Simulation summary

crystal; symmetry; system; theory; remark; result
amorphous In-Ga-Zn oxide (In:Ga:Zn = 5:1:3); -; O atom (bonded to 1 In, 1 Ga and 1 Zn at 1.77 to 2.09 Å), defect-free, quenched sample 2; HSE06 on r²SCAN geometries; "such values missed their lab check; a learned potential made the glass"; ¹⁷O quadrupolar coupling constant C_Q 4.82 MHz
gas-phase reaction P(OtBu)3 → P(OH)(OtBu)2 + Me2C=CH2; -; -; transition-state theory on ωB97M(2)//PBE0-D3(BJ); not checked against measurements; "lg(k∞/s⁻¹) at T = 200 °C -9.8; lg(k∞/s⁻¹) at T = 300 °C -5.7; lg(k∞/s⁻¹) at T = 400 °C -2.7"
single-layer MoSe₂ encapsulated by one WSe₂ layer on each side in an AbA CaC AbA sequence; -; stacking listed bottom to top, anions in uppercase, layers strained to a common in-plane lattice constant; HSE06-D3(BJ) on r²SCAN+rVV10 geometries; not checked against measurements; "change in electrostatic potential from the bottom vacuum to the top vacuum 0.0 mV; 2D electric polarization along the upward surface normal 0.000 pC/m"
gas-phase dissociative electron attachment e⁻ + Al(iPr) → Al⁻ + iPr; -; -; ωB97M-V//ωB97X-D3(BJ); not checked against measurements; thermochemical reaction threshold ΔE(0 K) 2.29 eV
amorphous SiO2 with 4.1 OH per nm²; -; "C atom (in C7H11HfN; bonded to H, 2 C and Hf; one of 5 alike) of the adsorbed product of the step O-H* + O-Hf(C5H5)(NMe2)2* → (O)2Hf(C5H5)(NMe2)* + HNMe2 (earlier: HfCp(NMe2)3 binds at O-H and loses NMe2 as HNMe2), coverage 0.69 per nm²"; r²SCAN ΔSCF on r²SCAN+rVV10 geometries; "its lab check passed, but had no case like this; one small patch, and a learned potential made the glass; the surface is metastable, as it has a lower form; the product may have lower forms"; C 1s core-electron binding energy (CEBE) from the adsorbate-free substrate's vacuum level on a scale anchored to one measured line 290.71 eV
gaseous Me2SO⁺; -; doublet, cation of: dimethyl sulfoxide; ωB97X-D3(BJ); -; "distance between bonded carbon and hydrogen atoms 1.091 angstrom; distance between bonded carbon and sulfur atoms 1.777 angstrom; S–O distance 1.462 angstrom"
MoO₂(C₂H₅)I* → MoO₂I* + C₂H₅* on Mo(110); -; -; harmonic transition-state theory on rev-vdW-DF2; "this method missed its lab check on barriers; a bond is so stretched that an adsorbate may be little more than its pieces"; base-10 logarithm of the per-site reverse rate constant in s⁻¹ at 300 °C and unit coverages 4.5
fluorite calcium fluoride; -; P(F); DFT-r2SCAN; -; Bader charge on P for defect charge state q = -2 -1.94 e
hafnon (hafnium orthosilicate); -; B(Hf); DFT-HSE06; -; "nearest-neighbor B-O distance (charge state +3) 1.37 angstrom; distance of the B atom from the lattice site, charge +3 1.44 angstrom; nearest-neighbor B-O distance (charge state +2) 1.37 angstrom; distance of the B atom from the lattice site, charge +2 1.47 angstrom; nearest-neighbor B-O distance (charge state +1) 1.38 angstrom; distance of the B atom from the lattice site, charge +1 1.44 angstrom"
the third transition state in the aqueous cleavage of the Si-O bond of SiF3-OAs(OH)2 (a cluster model of arsenic-doped oxide) by HF; -; "3 further explicit waters, etchant at 1 mol/L, associative path; at this point: H transfer"; B3LYP-D4/C-PCM; -; "length of the Si–O bond to the leaving group 1.807 angstrom; imaginary-mode frequency ν_i (magnitude) 516 cm-1"
Si dangling bond back-bonded to three O atoms near the Si(111)/SiO₂ interface, model 2; -; within non-crystalline SiO₂, 1.2 Å from interface no. 1; DFT-HSE06; "one site in one model; this method missed its lab check; includes rebonding"; 1D configuration coordinate offset ΔQ, charge states +1/0 9.5 amu^½ Å
ScRh₆P₄ (scandium rhodium phosphide); P6̄, no. 174; structure optimized with r2SCAN; r²SCAN + spin-orbit coupling + Boltzmann transport with a constant mean free path; not checked against measurements; "transverse orbital magnetoresistance Δρ/ρ at Bλ = 100 T nm (averaged over three axes) 1.1 %; transverse orbital magnetoresistance Δρ/ρ at Bλ = 1000 T nm (averaged over three axes) 31 %; ordinary (orbital) longitudinal magnetoresistance averaged over three axes at a field–mean-free-path product of 100 T nm 0.43 %; ordinary (orbital) longitudinal magnetoresistance averaged over three axes at a field–mean-free-path product of 1000 T nm 11 %"
an isolated pair of neutral Co and Ge atoms; -; lowest electronic state found; scalar-relativistic r²SCAN; -; "energy gap between the two lowest electronic configurations found at 0.25 Å 0.34 eV; energy gap between the two lowest electronic configurations found at 0.35 Å 0.79 eV; energy gap between the two lowest electronic configurations found at 0.5 Å 0.51 eV; energy gap between the two lowest electronic configurations found at 0.8 Å 0.92 eV; energy gap between the two lowest electronic configurations found at 1 Å 0.30 eV; energy gap between the two lowest electronic configurations found at 1.1 Å 0.03 eV"
amorphous multicomponent oxide with In, Ga and Zn cations in a mole ratio of 3:1:1; -; "In atom (bonded to 5 O; to 6 O without the defect; 2.47 Å from the defect) at an O vacancy holding one H (charge +1; as H on metal; the missing O was bonded to 2 In, 1 Ga and 1 Zn; nearest metals Ga at 1.9 Å, In at 2.4 Å, In at 2.5 Å, Zn at 2.6 Å and In at 3.4 Å)"; DFT-r2SCAN; "such values missed their lab check, which had only other elements; a learned potential made the glass"; "¹¹⁵In NMR quadrupolar coupling parameter C_Q 138 MHz; quadrupolar asymmetry 0.57"
wurtzite-structure AlN containing 16.7 at.% zinc and 8.33 at.% tantalum relative to total cations; -; fully relaxed, single Al₃₆Zn₈Ta₄N₄₈ SQS; r²SCAN+rVV10; -; "mean Born effective charge of N, ⊥ c -2.58 e; average Born effective charge of N along the c axis -2.76 e"
gas-phase dissociation BuPO3H2⁻ → CH3CH2CH2CH2PO2OH + H⁻; -; parent molecule: butylphosphonic acid; ωB97M-V//ωB97X-D3(BJ); "not checked against measurements; more diffuse functions might bind the anion more; the ion is at best metastable"; reaction energy for dissociation at 0 K 3.69 eV
CH₂CH₂OH adsorbate on Ru(0001) precovered with ethylcyclopentadienyl at an areal density of 1.9 nm⁻²; -; slab area 1.59 × 10⁻¹⁴ cm² per cell; optB88-vdW//rev-vdW-DF2; the same calculation in rev-vdW-DF2 missed its lab check on clean surfaces; formation energy w.r.t. CH₄(g) + H₂O(g) + H₂(g) 1.40 eV
amorphous In-Ga-Zn oxide (In:Ga:Zn = 4:2:3); -; "Zn atom (bonded to 4 O; 3.86 Å from the defect) at an O vacancy holding one H (charge +1; as H on metal; the missing O was bonded to 3 In and 1 Zn; nearest metals In at 1.9 Å, Zn at 2.0 Å, In at 2.5 Å, In at 3.1 Å and Zn at 3.5 Å)"; DFT-r2SCAN; "such values missed their lab check; a learned potential made the glass"; "C_Q(⁶⁷Zn) 34.6 MHz; quadrupolar asymmetry 0.46"
InGaZnO₄ quenched into the amorphous state at 3 K ps⁻¹; -; "O atom (neighbours Zn at 1.92 Å (which has 4 O), In at 2.06 Å (6 O), In at 2.16 Å (6 O); 2.36 Å from the defect) at interstitial H (charge 0; as H on metal; nearest metals Zn at 1.7 Å, Ga at 2.1 Å, Ga at 2.6 Å, In at 2.9 Å and In at 3.3 Å)"; HSE06 on r²SCAN geometries; "a learned potential made the glass; the structure isn't a minimum in HSE06; this form is never the stable one in HSE06"; "oxygen-17 isotropic hyperfine coupling (HFC) -43.0 MHz; ¹⁷O hyperfine coupling A_xx (smallest-magnitude principal value) -17.0 MHz; principal ¹⁷O hyperfine coupling constant of intermediate magnitude -18.0 MHz; oxygen-17 principal hyperfine parameter A of largest magnitude -93.0 MHz"
Hf₀.₅Zr₀.₅O₂ with the monoclinic P21/c structure and 18.8% cationic substitution by Ti; -; fully relaxed, single Hf₁₃Zr₁₃Ti₆O₆₄ SQS; r²SCAN+rVV10; not checked against measurements; "smallest pseudocubic lattice constant 5.057 angstrom; median of the three pseudocubic lattice parameters 5.145 angstrom; longest edge of the pseudocubic cell 5.255 angstrom"
polar orthorhombic (Pca2_1) HfO₂, Al on 6.25% of cation sites, Ti on 3.12% of cation sites, compensating O vacancies on 1.56% of O sites; -; stress-free, one Hf₂₉Al₂TiO₆₃ SQS, homogeneous ferroelectric reversal along the tetragonal-mediated path; r²SCAN+rVV10; the tetragonal structure is distorted; "volume per cation site (TS) 33.04 Å3; calculated electronic band gap (at the transition state) 3.50 eV"
rutile TiO2 with 1 Al for Ti and 1 V for Ti in 8 formula units; -; lowest arrangement found, stress-free, space group P1, the ideal rutile cell's axes a ≤ b; r²SCAN+rVV10; "this method missed its lab check; the cell is polar, so this may be a frozen ferroelectric's response; undoped rutile TiO2 comes out much too soft"; "ω_soft (E ∥ a) 133 cm-1; b-axis soft-mode frequency 97 cm-1; ω_soft (E ∥ c) 204 cm-1; relative weight of the soft mode in the phonon part of the permittivity (E ∥ a) 0.21; soft-mode dielectric strength normalised to the sum over all polar phonons (E ∥ b) 0.10; soft-mode fraction of the ionic dielectric constant along c 0.32"
V_O in an amorphous-ZrO₂ stack between TiN(001) electrodes; -; in a-ZrO₂, 6.0 Å from the outermost atomic plane of the electrode at interface 1, coordinated by 3 Zr, 8.6×10¹³ cm⁻²; DFT-r2SCAN; "one site in one model; only metastable here"; "number of electrons donated to the metal gate by the defect, Bader partitioning 0.65; minimum Zr–Zr separation across the vacancy 3.72 angstrom"
gas-phase dissociative ionization e⁻ + Zr(MeCp)2Me(OMe) → Zr(MeCp)Me(OMe) + MeCp⁺ + 2 e⁻; -; -; r²SCAN-D4//ωB97X-D3(BJ); "not checked against measurements; a ground state's spin is unsure"; thermochemical reaction threshold ΔE(0 K) 11.53 eV